AsGaPd<sub>2</sub> (Pmn2<sub>1</sub>); r²SCAN; average volume per atom 16.2 Å³ per atom